{"formula": "the gas-phase dissociation SiH(vinyl)⁻ → Si(vinyl)⁻ + H", "xc": "ωB97M-V//ωB97X-D3(BJ)", "remark": "not checked against measurements", "dissociation energy D_0 [eV]": 3.16}
{"formula": "bare (0001) face of ruthenium", "case": "tricarbonyl(trimethylenemethane)ruthenium adsorbed on a full inhibitor layer of acetylacetone (enol) (bound by Hacac → C5H7O2* + ½ H2; 2.5 per nm²), surface cell area 1.57 nm²", "xc": "transition-state theory on r²SCAN+rVV10", "remark": "not checked against measurements; with estimated vibrations", "Arrhenius parameter E_a of molecular desorption at 250 °C [eV]": 0.49, "log10(A_des / s⁻¹) for molecular desorption at 250 °C": 17.6, "common logarithm of k_des in s⁻¹ for the molecularly adsorbed species leaving intact at 150 °C": 11.6, "common logarithm of k_des in s⁻¹ for the molecularly adsorbed species leaving intact at 250 °C": 12.8}
{"formula": "SiH2N(CH3)2 on Mo(321)", "xc": "optB88-vdW//rev-vdW-DF2", "remark": "the same calculation in rev-vdW-DF2 missed its lab check", "energy of formation from CH4(g), NH3(g), SiH4(g) and H2(g) [eV]": -1.21}
{"formula": "gas-phase reaction Ga(NEt2)3 → Ga(NHEt)(NEt2)2 + C2H4", "xc": "PBE0-D3(BJ)", "remark": "not checked against measurements", "one-step enthalpy of the transition state relative to the reactants at 298 K [kJ mol⁻¹]": 260.8, "activation entropy ΔS‡ at T = 298 K and p = 1 bar for a single step [J/(mol K)]": -3}